Within r²SCAN, an In atom (with a share of the trapped electrons; neighbours O at 2.13, 2.25 and 2.27 Å; nearest metal Zn at 3.07 Å; 2.42 Å from the defect) at interstitial H (charge -1; as a hydroxyl; nearest metals In at 2.4 Å, Zn at 2.5 Å, Zn at 2.5 Å, In at 2.6 Å and Zn at 3.4 Å) in amorphous In-Zn oxide (In:Zn = 1:2) (remark: not checked against measurements; a learned potential made the glass; it may ionize in a larger cell; metals trap two of the electrons, and in HSE06 such forms are almost never as stable as charge +1; without the cell's charged background, about 0.2 eV higher per unit of positive charge; with the core hole its sign may differ) is found to have an In 1s XPS binding energy shift (initial-state approximation) referenced to the mean of all In sites in the defect-free film of 0.26 eV and an In 1s binding energy shift in the initial-state approximation, relative to the same atom without the defect of -0.54 eV.
Within r²SCAN, an In atom (bonded to 5 O and 1 H; to 6 O without the defect; 2.33 Å from the defect) at an O vacancy holding one H (charge +1; as H on metal; the missing O was bonded to 4 In; nearest metals In at 2.2 Å, In at 2.2 Å, In at 2.4 Å, In at 2.6 Å and In at 3.6 Å) in a-InGaO (In:Ga = 2:1) (remark: not checked against measurements; a learned potential made the glass; without the cell's charged background, about 0.2 eV higher per unit of positive charge; with the core hole its sign may differ) is found to have an In 1s XPS binding energy shift (initial-state approximation) referenced to the mean of all In sites in the defect-free film of 0.54 eV and an In 1s binding energy shift in the initial-state approximation, relative to the same atom without the defect of 0.50 eV.
Within r²SCAN, an In atom (neighbours O at 2.10, 2.11, 2.12, 2.17 and 2.27 Å; nearest metal Ga at 2.85 Å; 2.8 Å from the defect) at interstitial H (charge +1; as a hydroxyl; nearest metals Zn at 2.4 Å, In at 2.6 Å, In at 2.7 Å, In at 2.8 Å and In at 3.4 Å) in amorphous oxide with a metal composition of In:Ga:Zn = 3:1:1 (remark: not checked against measurements; a learned potential made the glass; without the cell's charged background, about 0.2 eV higher per unit of positive charge; with the core hole its sign may differ) is found to have an In 1s XPS binding energy shift (initial-state approximation) referenced to the mean of all In sites in the defect-free film of 0.28 eV and an In 1s binding energy shift in the initial-state approximation, relative to the same atom without the defect of 0.47 eV.
Within r²SCAN, an In atom (bonded to 6 O; 3.63 Å from the defect) at interstitial H (charge +1; as a hydroxyl; nearest metals In at 2.4 Å, In at 2.4 Å, In at 2.5 Å, In at 2.7 Å and In at 3.5 Å) in non-crystalline In2O3 (remark: not checked against measurements; a learned potential made the glass; the structure isn't a minimum in HSE06; without the cell's charged background, about 0.2 eV higher per unit of positive charge; with the core hole its sign may differ) is found to have an In 1s XPS binding energy shift (initial-state approximation) referenced to the mean of all In sites in the defect-free film of 0.01 eV and an In 1s binding energy shift in the initial-state approximation, relative to the same atom without the defect of -0.01 eV.
An In atom (bonded to 4 O; 3.31 Å from the defect) at an O vacancy (charge +2; the missing O was bonded to 2 In and 2 Zn; nearest metals In at 2.2 Å, Zn at 2.2 Å, In at 2.4 Å, Zn at 2.5 Å and Zn at 3.2 Å) in a-InZnO (In:Zn = 1:5) was studied in r²SCAN (remark: not checked against measurements; a learned potential made the glass; the structure isn't a minimum in HSE06; without the cell's charged background, about 0.2 eV higher per unit of positive charge; with the core hole its sign may differ), where its In 1s XPS binding energy shift (initial-state approximation) referenced to the mean of all In sites in the defect-free film equals 0.23 eV and its In 1s binding energy shift in the initial-state approximation, relative to the same atom without the defect equals -0.02 eV.
Within r²SCAN, an In atom (bonded to 6 O; 3.70 Å from the defect) at an O vacancy holding one H (charge +1; as H on metal; the missing O was bonded to 1 In, 1 Ga and 2 Zn; nearest metals Ga at 1.9 Å, Zn at 2.3 Å, In at 2.5 Å, Zn at 2.6 Å and Ga at 3.2 Å) in amorphous oxide with a metal composition of In:Ga:Zn = 3:2:1 (remark: not checked against measurements; a learned potential made the glass; includes a lasting rearrangement of the glass; without the cell's charged background, about 0.2 eV higher per unit of positive charge; with the core hole its sign may differ) is found to have an In 1s XPS binding energy shift (initial-state approximation) referenced to the mean of all In sites in the defect-free film of -0.04 eV and an In 1s binding energy shift in the initial-state approximation, relative to the same atom without the defect of 0.00 eV.